- ScTi$_2$Ru [Immm]: DFT-r2SCAN scandium 3d occupation number per atom 1.8, barycentre of the filled part of the Sc 3d band referenced to the Fermi energy -1.75 eV, titanium 3d occupation number per atom 2.9, barycentre of the filled part of the Ti 3d band referenced to the Fermi energy -1.49 eV, ruthenium 4d occupation number per atom 7.5, barycentre of the filled part of the Ru 4d band referenced to the Fermi energy -2.68 eV
- Ba$_2$CuAuSb$_2$ [P$\bar{6}$m2]: r²SCAN+rVV10 barium 5p occupation number per atom 6.0, barycentre of the filled part of the Ba 5p band referenced to the Fermi energy -14.16 eV, copper 3d occupation number per atom 9.9, barycentre of the filled part of the Cu 3d band referenced to the Fermi energy -3.07 eV, gold 5d occupation number per atom 9.8, barycentre of the filled part of the Au 5d band referenced to the Fermi energy -5.18 eV
- Ba$_2$Bi$_2$O$_2$S$_3$ [C2/m]: r²SCAN+rVV10 barium 5p occupation number per atom 5.9, occupied Ba 5p band center relative to the valence band maximum -11.56 eV, bismuth 6s occupation number per atom 1.8, occupied Bi 6s band center relative to the valence band maximum -9.37 eV, bismuth 6p occupation number per atom 1.8, occupied Bi 6p band center relative to the valence band maximum -3.42 eV
- Ti$_2$CrMnIr$_2$Al$_2$ [P$\bar{4}$m2]: DFT-r2SCAN iridium 5d occupation number per atom 8.0, occupied Ir 5d band center relative to the valence band maximum -3.84 eV, aluminum 3p occupation number per atom 2.5, occupied Al 3p band center relative to the valence band maximum -3.84 eV
- YRhIn [Pnma]: DFT-r2SCAN yttrium 4d occupation number per atom 1.9, barycentre of the filled part of the Y 4d band referenced to the Fermi energy -2.29 eV, rhodium 4d occupation number per atom 8.5, barycentre of the filled part of the Rh 4d band referenced to the Fermi energy -2.26 eV, indium 5s occupation number per atom 1.1, barycentre of the filled part of the In 5s band referenced to the Fermi energy -6.15 eV
- Ti$_2$FeSb [P2$_1$/m]: DFT-r2SCAN titanium 3d occupation number per atom 3.0, barycentre of the filled part of the Ti 3d band referenced to the Fermi energy -1.73 eV, iron 3d occupation number per atom 6.8, barycentre of the filled part of the Fe 3d band referenced to the Fermi energy -2.39 eV, antimony 5s occupation number per atom 1.5, barycentre of the filled part of the Sb 5s band referenced to the Fermi energy -10.75 eV
- YZn$_5$ [P6/mmm]: DFT-r2SCAN yttrium 4d occupation number per atom 2.8, barycentre of the filled part of the Y 4d band referenced to the Fermi energy -1.84 eV, zinc 3d occupation number per atom 10, barycentre of the filled part of the Zn 3d band referenced to the Fermi energy -7.58 eV
- C$_{12}$H$_{36}$AgBiI$_{12}$N$_4$ [P$\bar{1}$]: r²SCAN+rVV10 silver 4d occupation number per atom 9.9, occupied Ag 4d band center relative to the valence band maximum -2.80 eV, bismuth 6s occupation number per atom 2.0, occupied Bi 6s band center relative to the valence band maximum -10.53 eV, bismuth 6p occupation number per atom 2.1, occupied Bi 6p band center relative to the valence band maximum -3.35 eV